DFT results

[r2SCAN meta-GGA] HfNb2Mo (Immm), (112) surface: E_surf = 2.23 J m-2
[r2SCAN meta-GGA] Ca-Ni-Zn compound CaNi₂Zn₃ (P6/mmm), (202̄1) face, no spin: E_surf = 1.38 J m-2
[r2SCAN meta-GGA] iron cobalt boride FeCoB (Fmmm), (131) face: E_surf = 2.56 J m-2
[r2SCAN meta-GGA] (102) stannite CdCu₂SiTe₄ surface: E_surf = 0.38 J m-2
[r2SCAN meta-GGA] titanium rhodium arsenide TiRhAs (Pnma), (112) face: E_surf = 1.61 J m-2
[r2SCAN meta-GGA] lithium platinum silicide Li₄Pt₃Si (R32), (112̄0) face: E_surf = 1.04 J m-2
[r2SCAN meta-GGA] zirconium molybdenum nitride ZrMoN₂ (Pnma), (103) face: E_surf = 1.98 J m-2
[r2SCAN meta-GGA] calcium vanadium oxide Ca₆VO₈ (Fm3̄m), (110) face: E_surf = 1.51 J m-2
[r2SCAN meta-GGA] (0001) hexagonal InSc₃ surface (P6₃/mmc): E_surf = 1.19 J m-2
[r2SCAN meta-GGA] magnesium cobalt chromium sulfide Mg₂CoCr₃S₈ (R3̄m), (011̄5) face: E_surf = 0.95 J m-2
[r2SCAN+rVV10] SiSe (Fm-3m), (210) surface (remark: perhaps lowered by a distortion): E_surf = 0.37 J m-2
[r2SCAN+rVV10] (110) Ag₂CdS₄Si surface (Pc): E_surf = 0.43 J m-2